1. Hg2CoNb2O8 (C2/c, #15): PBE+U highest spin magnetic moment among all atomic sites 2.750 μ_B
2. ZnInAlO4 (Imma, #74): MACE-MPA-0 (machine-learned potential) (remark: without LO-TO splitting) highest-frequency Γ mode without LO–TO splitting 622 cm^-1